First-principles data

Formula	Symmetry	Case	Theory	Remark	Result
Ga DB backed by three As atoms near the GaAs(110)/HfO<sub>2</sub> interface	-	1.0 Å into the GaAs from interface 2, the lower (110) face of GaAs against HfO2, total charge 0, reaction: Ga• + NH3 → Ga-NH2 + H	HSE06 + transition-state theory with a kT/h prefactor	one path at one site in one model; the released atom ends up bonded, not free; not checked against measurements	log10 of the zero-point-corrected reverse rate per second (at 125 °C) 1.2; log10 of the zero-point-corrected reverse rate per second (at 400 °C) 6.2
reaction Si<sub>2</sub>H<sub>6</sub>* → 2 SiH<sub>3</sub>* on Si-terminated TaSi<sub>2</sub>(10-12) precovered with 9.2 Cl per nm²	-	periodic surface cell of 1.53 square nanometres	harmonic transition-state theory on r²SCAN+rVV10//rev-vdW-DF2	the same calculation in rev-vdW-DF2 missed its lab check on clean surfaces' barriers; the layer has a lower arrangement that the search missed; the surface itself rearranges; counts from the reactant's rearranged layer; the top may be too high, as its layer is in a higher form than the reactant's; may include a further rebuilding of the surface; the layer is metastable; only an estimate, as no saddle converged	log10 of the reaction probability per collision from the gas (300 °C, if the layer doesn't block it) -29.2
a shorted capacitor of wurtzite Al0.86B0.14N (0001) between Cu(111) electrodes	-	8 cation planes thick, ordered alloy with zigzag chains of the rarer cation, fcc Cu strained to fit the film, abrupt single-domain model, at the interface that the polarization points toward	r²SCAN+rVV10	not checked against measurements; the electrode is strained by up to 6.1%	distance from the film's outermost cations to the electrode's first plane 2.34 Å; buckling of the electrode's first plane 0.13 Å; Bader charge of the nearer half of the electrode -4.67 e/nm²; mean Bader charge of the film's outermost N -2.37 e; greatest height of the film's N beyond its outermost cations -0.51 Å
the reaction Mo(NH3)(CO)5* → Mo(CO)5* + NH3* on Mo/N-terminated β-Mo2N(001)	-	-	harmonic transition-state theory on RPBE//rev-vdW-DF2	the program warned about an electronic state; only an estimate, as no saddle converged; further bonds break past the saddle	log10 of the backward rate constant in s⁻¹ (300 °C, per site at unit coverages) -1.9
surface-fluorinated monoclinic HfO<sub>2</sub>(-111) (F coverage: 18.3 atoms/nm²)	-	ligand transfer F* + TiCl4 → Cl* + TiFCl3, which hands Cl to a top Hf atom (originally bonded to 5 F and 3 O; already with 2 Cl in place of as many F; already 2.8 Å from its original site), in-plane supercell area: 1.31 nm2	r²SCAN+rVV10	not checked against measurements; includes a rearrangement after desorption; the starting surface has a lower form; the surface is metastable, as it has a lower form	desorption energy of the gaseous product -0.15 eV
amorphous Ga-Zn mixed oxide with a molar Ga-to-Zn ratio of 1:2	-	O atom (bonded to 1 Ga and 3 Zn; 3.34 Å from the defect) at an O vacancy (charge 0; the missing O was bonded to 1 Ga and 3 Zn; nearest metals Ga at 1.4 Å, Zn at 2.0 Å, Zn at 2.4 Å, Zn at 2.5 Å and Ga at 3.4 Å)	r²SCAN	not checked against measurements; a learned potential made the glass; includes a lasting rearrangement of the glass; with the core hole its sign may differ	initial-state O 1s binding-energy shift (relative to its element's mean in the defect-free film) 0.20 eV; initial-state O 1s binding-energy shift (relative to the same atom without the defect) -0.02 eV
c-elemental silicon	-	Se–S complex (Se<sub>Si</sub>–S<sub>Si</sub>), charge +1, spin 1/2, about C3v symmetry, nucleus: Si with 4 Si at 2.35 to 2.36 Å, 3.86 Å from the atom with the most spin, mean of 3 alike	DD-PBE0 on HSE06 geometries	probably depends on the cell's size; sensitive to the k-mesh; the isotropic part lacks core polarization	isotropic ²⁹Si hyperfine coupling a -13.8 MHz; axial ²⁹Si hyperfine coupling b (A∥ = a + 2b) -0.41 MHz
WC (tungsten monocarbide)	No. 187	isolated 3.06 nm thick (11-20) slab, number of atomic layers: 21, T: 300 K, transport axis: [1-100]	RPBE on rescaled r²SCAN geometries	not checked against measurements; functionals differ widely on its moments	ballistic conductance per width 10.2 G₀/nm; ballistic conductance per cross-sectional area 0.257 ×10¹⁵ S/m²; ratio to the bulk's ballistic conductance per area 0.936; ratio to the bulk's conductivity (at the same constant relaxation time) 0.743; share of the ballistic conductance in the majority spin channel 53 %